Rb₃CuO₂ (P2₁/c, No. 14), 300 K by DFT-r2SCAN → lattice component of thermal conductivity (κl) 0.75 W/mK, isotopically pure κph 0.75 W/mK, lattice thermal conductivity of a polycrystal with 100 nm grains 0.67 W/mK, thermal diffusivity of the lattice 0.46 mm²/s, isochoric volumetric heat capacity 1.61 MJ/(m³ K), specific-heat-weighted anharmonic phonon linewidth in percent of frequency 7.9
AlSe (P63/mmc), at 300 K by r2SCAN+rVV10 → lattice component of thermal conductivity (κl) 24 W/mK, isotopically pure κph 27 W/mK, lattice thermal conductivity of a polycrystal with 100 nm grains 11 W/mK, thermal diffusivity of the lattice 16 mm²/s, isochoric volumetric heat capacity 1.48 MJ/(m³ K), specific-heat-weighted anharmonic phonon linewidth in percent of frequency 0.62
Al₂Sn(BO₃)₂F₂ (I4₁/amd, No. 141), 600 K by DFT-r2SCAN → lattice component of thermal conductivity (κl) 2.2 W/mK, isotopically pure κph 2.2 W/mK, lattice thermal conductivity of a polycrystal with 100 nm grains 1.8 W/mK, thermal diffusivity of the lattice 0.86 mm²/s, isochoric volumetric heat capacity 2.52 MJ/(m³ K), specific-heat-weighted anharmonic phonon linewidth in percent of frequency 2.9
lithium hydride (LiH) (Fm3̄m, No. 225), 300 K by DFT-r2SCAN → lattice component of thermal conductivity (κl) 23 W/mK, isotopically pure κph 27 W/mK, lattice thermal conductivity of a polycrystal with 100 nm grains 16 W/mK, thermal diffusivity of the lattice 8.1 mm²/s, isochoric volumetric heat capacity 2.77 MJ/(m³ K), specific-heat-weighted anharmonic phonon linewidth in percent of frequency 2.7; vs expt.: thermal conductivity = 14.3 W/(m K) (single crystal, 300 K)
AuSbO3 (C2/m), at 300 K by DFT-r2SCAN → κ_lat (a axis) 15 W/mK, b-direction phonon thermal conductivity kph 11 W/mK, κL,c 18 W/mK
BiMnIrO₆ (P4₂nm, No. 102), 300 K by r2SCAN+U (remark: metallic, and in good metals electrons carry most of the heat; the lattice part leaves out scattering by electrons, so may be too high) → κ_lat (a axis) 3.7 W/mK, b-direction phonon thermal conductivity kph 3.7 W/mK, κL,c 3.1 W/mK
Fe₃Al₂Si₃ (P1̄, No. 2), 600 K by DFT-r2SCAN → κ_lat (a axis) 5.3 W/mK, b-direction phonon thermal conductivity kph 5.9 W/mK, κL,c 5.3 W/mK
ordered BeTe₀.₅S₀.₅ (I4̄2d, No. 122), 600 K by DFT-r2SCAN → lattice component of thermal conductivity (κl) 14 W/mK, isotopically pure κph 14 W/mK, lattice thermal conductivity of a polycrystal with 100 nm grains 6.5 W/mK, thermal diffusivity of the lattice 6.3 mm²/s, isochoric volumetric heat capacity 2.13 MJ/(m³ K), specific-heat-weighted anharmonic phonon linewidth in percent of frequency 1.2
Zn5SeS4 (P3m1), at 300 K by DFT-r2SCAN → κ_lat (a axis) 21 W/mK, b-direction phonon thermal conductivity kph 21 W/mK, κL,c 15 W/mK
aluminium thiophosphate (AlPS₄) (P4̄2c, No. 112), 600 K by r2SCAN+rVV10 → lattice component of thermal conductivity (κl) 2.3 W/mK, isotopically pure κph 2.3 W/mK, lattice thermal conductivity of a polycrystal with 100 nm grains 2.1 W/mK, thermal diffusivity of the lattice 1.4 mm²/s, isochoric volumetric heat capacity 1.63 MJ/(m³ K), specific-heat-weighted anharmonic phonon linewidth in percent of frequency 5.0
strontium oxyorthosilicate (Sr₃SiO₅) (P4/ncc, No. 130), 300 K by DFT-r2SCAN → κ_lat (a axis) 1.9 W/mK, b-direction phonon thermal conductivity kph 1.9 W/mK, κL,c 1.6 W/mK
Mg2FeTaO6 (R3), at 600 K by r2SCAN+U → κ_lat (a axis) 3.8 W/mK, b-direction phonon thermal conductivity kph 3.8 W/mK, κL,c 3.8 W/mK
ZrRhAs (F4̄3m, No. 216), 300 K by DFT-r2SCAN → lattice component of thermal conductivity (κl) 23 W/mK, isotopically pure κph 23 W/mK, lattice thermal conductivity of a polycrystal with 100 nm grains 14 W/mK, thermal diffusivity of the lattice 11 mm²/s, isochoric volumetric heat capacity 2.08 MJ/(m³ K), specific-heat-weighted anharmonic phonon linewidth in percent of frequency 0.31
La₂HfO₅ (Pnma, No. 62), 300 K by DFT-r2SCAN → κ_lat (a axis) 1.3 W/mK, b-direction phonon thermal conductivity kph 2.4 W/mK, κL,c 1.6 W/mK
BaAgSb (P6₃/mmc, No. 194), 300 K by r2SCAN+rVV10 → lattice component of thermal conductivity (κl) 3.2 W/mK, isotopically pure κph 3.2 W/mK, lattice thermal conductivity of a polycrystal with 100 nm grains 2.2 W/mK, thermal diffusivity of the lattice 2.4 mm²/s, isochoric volumetric heat capacity 1.31 MJ/(m³ K), specific-heat-weighted anharmonic phonon linewidth in percent of frequency 1.8
ordered CaSe₀.₇₅S₀.₂₅ (P2/c, No. 13), 300 K by r2SCAN+rVV10 → κ_lat (a axis) 9.2 W/mK, b-direction phonon thermal conductivity kph 8.9 W/mK, κL,c 9.5 W/mK
HfSnS3 (Pnma), at 300 K by r2SCAN+rVV10 → lattice component of thermal conductivity (κl) 2.1 W/mK, isotopically pure κph 2.1 W/mK, lattice thermal conductivity of a polycrystal with 100 nm grains 1.5 W/mK, thermal diffusivity of the lattice 1.3 mm²/s, isochoric volumetric heat capacity 1.61 MJ/(m³ K), specific-heat-weighted anharmonic phonon linewidth in percent of frequency 2.6
RbZnBP₂O₈ (P1̄, No. 2), 600 K by DFT-r2SCAN → lattice component of thermal conductivity (κl) 1.1 W/mK, isotopically pure κph 1.1 W/mK, lattice thermal conductivity of a polycrystal with 100 nm grains 1.0 W/mK, thermal diffusivity of the lattice 0.41 mm²/s, isochoric volumetric heat capacity 2.58 MJ/(m³ K), specific-heat-weighted anharmonic phonon linewidth in percent of frequency 7.5
BaLaAgO₃ (P2₁/m, No. 11), 300 K by DFT-r2SCAN → κ_lat (a axis) 1.9 W/mK, b-direction phonon thermal conductivity kph 2.4 W/mK, κL,c 2.2 W/mK
Tl₂Nb₆VCl₁₈ (R3̄, No. 148), 300 K by r2SCAN+U → lattice component of thermal conductivity (κl) 0.37 W/mK, isotopically pure κph 0.39 W/mK, lattice thermal conductivity of a polycrystal with 100 nm grains 0.35 W/mK, thermal diffusivity of the lattice 0.23 mm²/s, isochoric volumetric heat capacity 1.66 MJ/(m³ K), specific-heat-weighted anharmonic phonon linewidth in percent of frequency 3.2
NiPdV2O8 (P-3m1), at 300 K by r2SCAN+U → lattice component of thermal conductivity (κl) 11 W/mK, isotopically pure κph 11 W/mK, lattice thermal conductivity of a polycrystal with 100 nm grains 6.9 W/mK, thermal diffusivity of the lattice 4.3 mm²/s, isochoric volumetric heat capacity 2.46 MJ/(m³ K), specific-heat-weighted anharmonic phonon linewidth in percent of frequency 1.4
Gd₃MoO₇ (P2₁2₁2₁, No. 19), 300 K by r2SCAN+U → κ_lat (a axis) 1.5 W/mK, b-direction phonon thermal conductivity kph 2.0 W/mK, κL,c 1.7 W/mK
yttrium oxide fluoride (YOF) (Pnma, No. 62), 300 K by DFT-r2SCAN → κ_lat (a axis) 7.4 W/mK, b-direction phonon thermal conductivity kph 9.0 W/mK, κL,c 7.5 W/mK
NaFe₂(HPO₄)(PO₄) (P1̄, No. 2), 300 K by r2SCAN+U → κ_lat (a axis) 1.4 W/mK, b-direction phonon thermal conductivity kph 1.2 W/mK, κL,c 1.0 W/mK
BeB2C2 (Pmmn), at 600 K by DFT-r2SCAN → lattice component of thermal conductivity (κl) 50 W/mK, isotopically pure κph 52 W/mK, lattice thermal conductivity of a polycrystal with 100 nm grains 33 W/mK, thermal diffusivity of the lattice 12 mm²/s, isochoric volumetric heat capacity 4.07 MJ/(m³ K), specific-heat-weighted anharmonic phonon linewidth in percent of frequency 1.1
lithium iron(II) phosphate (LiFePO₄) (Cmcm, No. 63), 600 K by r2SCAN+U → lattice component of thermal conductivity (κl) 3.4 W/mK, isotopically pure κph 3.4 W/mK, lattice thermal conductivity of a polycrystal with 100 nm grains 3.0 W/mK, thermal diffusivity of the lattice 0.95 mm²/s, isochoric volumetric heat capacity 3.60 MJ/(m³ K), specific-heat-weighted anharmonic phonon linewidth in percent of frequency 7.6
strontium orthoplumbate (Sr₂PbO₄) (Pbam, No. 55), 600 K by DFT-r2SCAN → κ_lat (a axis) 2.9 W/mK, b-direction phonon thermal conductivity kph 3.0 W/mK, κL,c 4.2 W/mK
potassium monophosphide (KP) (P2₁2₁2₁, No. 19), 300 K by r2SCAN+rVV10 → lattice component of thermal conductivity (κl) 1.2 W/mK, isotopically pure κph 1.2 W/mK, lattice thermal conductivity of a polycrystal with 100 nm grains 0.99 W/mK, thermal diffusivity of the lattice 0.83 mm²/s, isochoric volumetric heat capacity 1.41 MJ/(m³ K), specific-heat-weighted anharmonic phonon linewidth in percent of frequency 3.0
La₃CuSiS₇ (P6₃, No. 173), 300 K by DFT-r2SCAN → κ_lat (a axis) 2.3 W/mK, b-direction phonon thermal conductivity kph 2.3 W/mK, κL,c 3.3 W/mK
KZn₄Sb₃O₁₂ (R3, No. 146), 600 K by DFT-r2SCAN → κ_lat (a axis) 2.6 W/mK, b-direction phonon thermal conductivity kph 2.6 W/mK, κL,c 2.9 W/mK
Rb₃TaS₄ (Pnma, No. 62), 300 K by r2SCAN+rVV10 → κ_lat (a axis) 0.34 W/mK, b-direction phonon thermal conductivity kph 0.35 W/mK, κL,c 0.30 W/mK
Bi₂CoSnO₆ (P2₁/c, No. 14), 300 K by r2SCAN+U → κ_lat (a axis) 1.3 W/mK, b-direction phonon thermal conductivity kph 1.2 W/mK, κL,c 1.5 W/mK